When CsTaAs2O8 in C2/m is calculated with hybrid DFT (HSE06), the computed band gap is 5.05 eV. We ran DFT (PBEsol) on Ba4Ga3Pb in No. 25 (lattice fixed to that of Ba4Ga3Ge) and found that its computed band gap is 0.00 eV. When Cu7Pb in No. 225 is calculated with hybrid DFT (HSE06), the computed band gap is 0.00 eV. We ran hybrid DFT (HSE06) on Al3In2N7Sc2 in No. 8 and found that its computed band gap is 3.04 eV. We ran DFT (PBEsol) on Ag3BiInSn in No. 146 and found that its computed band gap is 0.00 eV. When PbBi2O6 in P-31m (on the lattice of CaBi2O6) is calculated with HLE17, the computed band gap is 0.46 eV. Experimentally, unstrained PbBi2O6 (PbSb2O6 type, P-31m) has a band gap of 1.92 eV. When Al3Au5 in No. 65 is calculated with SCAN+rVV10, the computed band gap is 0.00 eV. When MoTe8Ti2Zr in No. 10 is calculated with hybrid DFT (HSE06), the computed band gap is 0.00 eV. When Au2CZr2 in No. 166 is calculated with DFT (PBEsol), the computed band gap is 0.00 eV. We ran HSE12 on BaTeF6 in C2/m and found that its computed band gap is 6.03 eV. When ordered In0.75Al0.25As0.5Sb0.5 in No. 115 (lattice fixed to that of In3AlP2Sb2) is calculated with evGW0@r2SCAN, the computed band gap is 0.98 eV. We ran hybrid DFT (HSE06) on MgBeSnPbAs4 in P1 and found that its computed band gap is 0.57 eV. When Al2BGa2Sb5 in No. 160 is calculated with DFT (PBEsol), the computed band gap is 0.00 eV. When Y3AsOS2 in C2/m is calculated with vdW-DF-C09, the computed band gap is 0.00 eV. We ran rMGGAC on AgAl2Cu2Pt3 in No. 47 and found that its computed band gap is 0.00 eV. When Al6Pd in No. 123 is calculated with DFT-LDA, the computed band gap is 0.00 eV. When Sc2Nb2O7 in Fd-3m is calculated with AM05+U, the computed band gap is 0.00 eV. When Cu2O7P2 in No. 14 is calculated with DFT (r2SCAN), the computed band gap is 0.92 eV. When Nb2Rh2TlSb in I-42d is calculated with DFT-LDA, the computed band gap is 0.33 eV. We ran hybrid DFT (HSE06) on Bi4CrTe7 in No. 12 (+1.6% isotropic strain within the (010) plane) and found that its computed band gap is 0.00 eV. We ran hybrid DFT (HSE06) on ClFH8N2 in No. 216 (at 5 GPa) and found that its computed band gap is 7.86 eV. We ran hybrid DFT (HSE06) on NaMgAsO4 in I-4 and found that its computed band gap is 5.79 eV. When Co5CuPt in No. 107 (shear strain of +0.75% between the [110] and [001] directions) is calculated with DFT (PBEsol), the computed band gap is 0.00 eV. We ran DFT-LDA on trigonal F6GeK2 (+2.4% isotropic strain within the (0001) plane) and found that its computed band gap is 5.73 eV.